Calculated properties

Within r²SCAN, Co2CrTi3 [Cmmm, orthorhombic] is found to have a mean Bader charge (Ti) of 1.19 e, a mean Bader charge (Cr) of -0.84 e and a mean Bader charge (Co) of -1.37 e.
Within r2SCAN+U, WMnO4 [P21/c, monoclinic] is found to have a mean Bader charge (Mn) of 1.62 e, a mean Bader charge (W) of 3.22 e and a mean Bader charge (O) of -1.21 e.
orthorhombic FeLuO3 was studied in r2SCAN+U, where its mean Bader charge (Lu) equals 2.21 e, its mean Bader charge (Fe) equals 1.89 e and its mean Bader charge (O) equals -1.37 e.
La2S3 [P21/m] was studied in r2SCAN+rVV10, where its mean Bader charge (La) equals 1.93 e and its mean Bader charge (S) equals -1.29 e.
Al3Au4Ca2 [Cmce, orthorhombic] was studied in r²SCAN, where its mean Bader charge (Ca) equals 1.42 e, its mean Bader charge (Au) equals -1.89 e and its mean Bader charge (Al) equals 1.57 e.
Within r2SCAN+U, NpTl2O2Cl4 [C2/m, monoclinic] is found to have a mean Bader charge (Tl) of 0.81 e, a mean Bader charge (Np) of 2.72 e, a mean Bader charge (O) of -0.86 e and a mean Bader charge (Cl) of -0.65 e.
Ba2Cd3Bi4 [Cmce] was studied in r2SCAN+rVV10, where its mean Bader charge (Ba) equals 1.25 e, its mean Bader charge (Cd) equals 0.15 e and its mean Bader charge (Bi) equals -0.73 e.
Within r²SCAN, Sc4AgZn3 [R-3m] is found to have a mean Bader charge (Sc) of 1.48 e, a mean Bader charge (Ag) of -1.64 e and a mean Bader charge (Zn) of -1.42 e.
Within r2SCAN+rVV10, Nd2PrRb3S6 [C2/m, monoclinic] is found to have a mean Bader charge (Rb) of 0.80 e, a mean Bader charge (Pr) of 1.97 e, a mean Bader charge (Nd) of 1.96 e and a mean Bader charge (S) of -1.38 e.
VNCl4 [P-1, triclinic] was studied in r2SCAN+U+rVV10, where its mean Bader charge (V) equals 1.93 e, its mean Bader charge (N) equals -0.72 e and its mean Bader charge (Cl) equals -0.30 e.
Within r²SCAN, ScAg2O4 [C2/c, monoclinic] is found to have a mean Bader charge (Ag) of 0.99 e, a mean Bader charge (Sc) of 2.15 e and a mean Bader charge (O) of -1.04 e.
Pd3Sc2La [P4/mmm, tetragonal] was studied in r²SCAN, where its mean Bader charge (La) equals 1.22 e, its mean Bader charge (Sc) equals 1.60 e and its mean Bader charge (Pd) equals -1.47 e.
La3NTe3 [P21/c] was studied in r2SCAN+rVV10, where its mean Bader charge (La) equals 1.79 e, its mean Bader charge (N) equals -1.69 e and its mean Bader charge (Te) equals -1.22 e.
Within r²SCAN, ZrGaSr2S5 [Cmc21, orthorhombic] is found to have a mean Bader charge (Sr) of 1.54 e, a mean Bader charge (Ga) of 1.24 e, a mean Bader charge (Zr) of 1.96 e and a mean Bader charge (S) of -1.26 e.
GaCu3Y4 [R-3m, rhombohedral] was studied in r²SCAN, where its mean Bader charge (Y) equals 1.51 e, its mean Bader charge (Cu) equals -1.47 e and its mean Bader charge (Ga) equals -1.65 e.
C13H15N3O2 [P-1, triclinic] was studied in r2SCAN+rVV10, where its mean Bader charge (C) equals 0.29 e, its mean Bader charge (H) equals 0.11 e, its mean Bader charge (O) equals -1.20 e and its mean Bader charge (N) equals -0.99 e.